{"compound": "Na2BaNBr", "space_group": "P4/mmm", "system": "+2% biaxial strain in the (110) plane", "method": "PBE+D3(BJ)", "density of states within about 0.2 eV of the Fermi level [states/eV per atom]": 0.292}